Simulation summary

compound, space group, system, method, remark, result
TiMo₃STe₇, Pm, "neutral Mo antisite on the Te site (Mo_Te) (site 4 of 7), 24-atom simulation cell", rVV10, -, density of states N(E) averaged over approximately E_F ± 0.4 eV 0.595 states/eV per atom
Ti₈Ir₂Ga, C2/m, "(110) surface plane, 8.2 Å thin film", HISS, -, density of states N(E) averaged over approximately E_F ± 0.2 eV 0.452 states/eV per atom
Hf₂TiS₂Se₄, -, "As-on-S substitution (As_S) in a sheet, sublattice concentration 1/6", MS-B86bl, -, vacuum work function 5.72 eV
Au₅Cu₃, P4/mmm, "Ag-on-Cu substitution (Ag_Cu) (site 1 of 2), doped with 16.7% silver", HSE06, -, density of states N(E) averaged over approximately E_F ± 0.4 eV 0.234 states/eV per atom
Hg₂ZnSTe₂, I4̄m2, -, HSEsol, -, calculated smallest valence-to-conduction band gap at the same k-point 0.428 eV; directionally averaged hole effective mass (harmonic mean) 0.102 mₑ
Sc2PbZrO6, R3, "Mg substituting for Sc (site 2 of 2), 1 in 8", r²SCAN, "doubtful: the moment doesn't fit the electron count, so bands are partly filled on this k-mesh", total spin moment m_s of the cell 0.520 μB; largest local magnetic moment (spin contribution) 0.037 μB
MgIn₃Sn₂, -, "(010) film, roughly 14 angstroms thick, using the ordered phase's crystallographic axes", PBEsol, -, vacuum work function 4.18 eV
Na₂NiPbO₄, P2/m, "neutral Na vacancy (V_Na) (site 1 of 2), 32-atom simulation cell", r²SCAN, -, "avg. 1NN radial relaxation around the defect (+ outward, − inward) 0.122 Å; greatest distance moved by any host atom 0.151 Å"
ScTiIrNi, F-43m, "neutral Sc vacancy, 32-atom cell, from the pure elements", MACE-MPA-0 (machine-learned potential), -, E_f 2.33 eV
In₂AlAsSb₂, I4̄m2, "(100) surface plane, 8.8 Å thin film", PET-MAD-S 1.6 (machine-learned potential), -, surface formation energy 0.54 J/m²
Sn₂BiSbTe₅, Cm, "(010) surface plane, 12.4 Å thin film", TM, -, electron affinity (EA) 3.87 eV
MgSc4Al5, P4/mmm, -, PBEsol, -, elastic tensor component C33 79.06 GPa; elastic tensor component C44 83.46 GPa; ν_VRH 0.262; aggregate compressional wave velocity V_P 6.588 km/s; polycrystalline shear wave velocity 3.741 km/s; θ_D from elastic constants 465.7 K